Simulation summary

With r2SCAN+U, we obtain for rhombohedral Pb₂ZnCoO₆ (R3) an absolute value of the nuclear quadrupole coupling constant of cobalt of 102 MHz and a highest nuclear quadrupole resonance frequency of cobalt of 21.8 MHz.

With r2SCAN meta-GGA, we obtain for orthorhombic MgPd₃Ga (Cmcm) an absolute value of the nuclear quadrupole coupling constant of gallium of 4.73 MHz and a highest nuclear quadrupole resonance frequency of gallium of 2.43 MHz.

Calculations on tetragonal Ba₂Zn₃InGa₄ (P4̄m2) with r2SCAN meta-GGA yield an absolute value of the nuclear quadrupole coupling constant of indium of 148 MHz and a highest nuclear quadrupole resonance frequency of indium of 24.7 MHz.

Calculations on monoclinic CrRe₂O₈ (C2/m) with r2SCAN+U+rVV10 yield an absolute value of the nuclear quadrupole coupling constant of rhenium of 884 MHz and a highest nuclear quadrupole resonance frequency of rhenium of 240 MHz.

With r2SCAN+rVV10, we obtain for tetragonal SrCaPbBr₆ (P4₂nm) an absolute value of the nuclear quadrupole coupling constant of calcium of 0.632 MHz, a highest nuclear quadrupole resonance frequency of calcium of 0.133 MHz, an EFG Vzz (Pb) of -3.71 ×10²¹ V/m² and an asymmetry parameter η of the Pb EFG tensor of 0.74.

With r2SCAN meta-GGA, we obtain for Ag4TeS4 (I4/m) an absolute value of the nuclear quadrupole coupling constant of sulfur of 9.37 MHz and a highest nuclear quadrupole resonance frequency of sulfur of 5.14 MHz.

With r2SCAN meta-GGA, we obtain for orthorhombic KIO₂F₂ (Pca2₁) an absolute value of the nuclear quadrupole coupling constant of iodine of 1134 MHz and a highest nuclear quadrupole resonance frequency of iodine of 305 MHz.

Calculations on tetragonal Pd₄Cu₃Ga (I4/mmm) with r2SCAN meta-GGA yield an absolute value of the nuclear quadrupole coupling constant of gallium of 1.09 MHz and a highest nuclear quadrupole resonance frequency of gallium of 0.544 MHz.

Calculations on orthorhombic Cu₂GeS₃ (Cmc2₁) with r2SCAN meta-GGA yield an absolute value of the nuclear quadrupole coupling constant of germanium of 38.1 MHz and a highest nuclear quadrupole resonance frequency of germanium of 6.08 MHz.

Calculations on orthorhombic MgRuPtGa (Pmmm) with r2SCAN meta-GGA yield an absolute value of the nuclear quadrupole coupling constant of ruthenium of 29.5 MHz, a highest nuclear quadrupole resonance frequency of ruthenium of 8.57 MHz, an EFG Vzz (Ga) of -5.74 ×10²¹ V/m², an asymmetry parameter η of the Ga EFG tensor of 0.44, an absolute value of the nuclear quadrupole coupling constant of gallium of 23.7 MHz and a highest nuclear quadrupole resonance frequency of gallium of 12.2 MHz.

With r2SCAN meta-GGA, we obtain for tetragonal Ta₄CoAl (P4/mcc) an absolute value of the nuclear quadrupole coupling constant of cobalt of 29.9 MHz, a highest nuclear quadrupole resonance frequency of cobalt of 6.40 MHz, an EFG Vzz (Al) of 0.71 ×10²¹ V/m², an asymmetry parameter η of the Al EFG tensor of 0.00, an absolute value of the nuclear quadrupole coupling constant of aluminum of 2.53 MHz and a highest nuclear quadrupole resonance frequency of aluminum of 0.759 MHz.

Calculations on tetragonal SrCa₂YRh (P4/mmm) with r2SCAN meta-GGA yield an absolute value of the nuclear quadrupole coupling constant of calcium of 4.69 MHz, a highest nuclear quadrupole resonance frequency of calcium of 1.00 MHz, an EFG Vzz (Y) of -9.04 ×10²¹ V/m², an asymmetry parameter η of the Y EFG tensor of 0.00, an EFG Vzz (Rh) of 11.0 ×10²¹ V/m² and an asymmetry parameter η of the Rh EFG tensor of 0.00.

With r2SCAN meta-GGA, we obtain for Mg14GaSb (P-6m2) an absolute value of the nuclear quadrupole coupling constant of antimony of 106 MHz and a highest nuclear quadrupole resonance frequency of antimony of 31.7 MHz.

Calculations on monoclinic C₄H₁₆Cl₄N₂O₂Pd (P2₁/c) with r2SCAN+rVV10 yield an absolute value of the nuclear quadrupole coupling constant of oxygen of 8.93 MHz and a highest nuclear quadrupole resonance frequency of oxygen of 2.44 MHz.

With r2SCAN+U, we obtain for orthorhombic PbCdCoO₄ (Imma) an absolute value of the nuclear quadrupole coupling constant of cobalt of 106 MHz and a highest nuclear quadrupole resonance frequency of cobalt of 21.6 MHz.

With r2SCAN+rVV10, we obtain for rhombohedral SbS₂₄Cl₃ (R3m) an absolute value of the nuclear quadrupole coupling constant of chlorine of 38.9 MHz and a highest nuclear quadrupole resonance frequency of chlorine of 19.4 MHz.